Calculated properties

HSE06 run on TaVO5 [Pnma, No. 62], Ru replacing Ta, 1 in 4 (remark: doubtful: the moment doesn't fit the electron count, so bands are partly filled on this k-mesh) finished: calculated maximum gap around the Fermi energy = 0.938 eV, calculated HOMO-LUMO energy gap ΔEHL = 0.000 eV, net spin magnetization integrated over the cell = 2 μ_B, maximum atom-resolved spin moment = 1.387 μ_B